Calculated properties

1. GeInS3 (space group P-31m): r²SCAN+rVV10 number of electrons in occupied 5s states per In atom 0.9, mean energy of the filled indium 5s states measured from the valence band edge -5.88 eV, number of electrons in occupied 5p states per In atom 1.5, number of electrons in occupied 4s states per Ge atom 1.2, mean energy of the filled germanium 4s states measured from the valence band edge -9.51 eV, number of electrons in occupied 4p states per Ge atom 2.3
2. AgCl3Zn (space group C2/c): r²SCAN+rVV10 number of electrons in occupied 4d states per Ag atom 9.9, mean energy of the filled silver 4d states measured from the valence band edge -1.64 eV, number of electrons in occupied 3d states per Zn atom 10, mean energy of the filled zinc 3d states measured from the valence band edge -6.25 eV, number of electrons in occupied 3p states per Cl atom 5.6, mean energy of the filled chlorine 3p states measured from the valence band edge -2.96 eV
3. Ag2CuSnS4 (space group I-4): r²SCAN number of electrons in occupied 5p states per Sn atom 2.0, number of electrons in occupied 3p states per S atom 4.8, barycentre of the filled part of the S 3p band referenced to the Fermi energy -3.23 eV
4. Ac2LiO6Pd (space group P2_1/c): r²SCAN number of electrons in occupied 2p states per O atom 4.8, barycentre of the filled part of the O 2p band referenced to the Fermi energy -2.01 eV
5. GaRhV (space group P6_3/mmc): r²SCAN number of electrons in occupied 4p states per Ga atom 2.3, barycentre of the filled part of the Ga 4p band referenced to the Fermi energy -3.66 eV
6. K3PuS6Y2 (space group C2/m): r²SCAN+rVV10 number of electrons in occupied 3p states per S atom 4.9, mean energy of the filled sulfur 3p states measured from the valence band edge -2.78 eV
7. O12V5 (space group C2): r²SCAN+U number of electrons in occupied 3d states per V atom 2.9, mean energy of the filled vanadium 3d states measured from the valence band edge -4.15 eV, number of electrons in occupied 2p states per O atom 4.7, mean energy of the filled oxygen 2p states measured from the valence band edge -3.29 eV
8. AgFeOSe (space group P4/nmm): r²SCAN number of electrons in occupied 4d states per Ag atom 9.8, mean energy of the filled silver 4d states measured from the valence band edge -4.03 eV, number of electrons in occupied 3d states per Fe atom 6.0, mean energy of the filled iron 3d states measured from the valence band edge -4.84 eV, number of electrons in occupied 2p states per O atom 5.2, mean energy of the filled oxygen 2p states measured from the valence band edge -5.32 eV
9. Na2AgMnBr5 (space group Cmc21): r²SCAN+U+rVV10 number of electrons in occupied 4d states per Ag atom 9.9, mean energy of the filled silver 4d states measured from the valence band edge -2.09 eV, number of electrons in occupied 3d states per Mn atom 5.2, mean energy of the filled manganese 3d states measured from the valence band edge -3.35 eV, number of electrons in occupied 4p states per Br atom 5.6, mean energy of the filled bromine 4p states measured from the valence band edge -2.05 eV
10. As3P2Sc6Se (space group C2/m): r²SCAN number of electrons in occupied 3d states per Sc atom 1.8, barycentre of the filled part of the Sc 3d band referenced to the Fermi energy -3.06 eV, number of electrons in occupied 4s states per As atom 1.6, barycentre of the filled part of the As 4s band referenced to the Fermi energy -11.16 eV, number of electrons in occupied 4p states per As atom 4.1, barycentre of the filled part of the As 4p band referenced to the Fermi energy -3.02 eV
11. Li6CdIn (space group Amm2): r²SCAN number of electrons in occupied 4d states per Cd atom 10, barycentre of the filled part of the Cd 4d band referenced to the Fermi energy -8.85 eV, number of electrons in occupied 5s states per In atom 1.5, barycentre of the filled part of the In 5s band referenced to the Fermi energy -5.24 eV, number of electrons in occupied 5p states per In atom 3.4, barycentre of the filled part of the In 5p band referenced to the Fermi energy -1.38 eV
12. LaTiN2 (space group P4/nmm): r²SCAN number of electrons in occupied 2p states per N atom 4.1, barycentre of the filled part of the N 2p band referenced to the Fermi energy -4.36 eV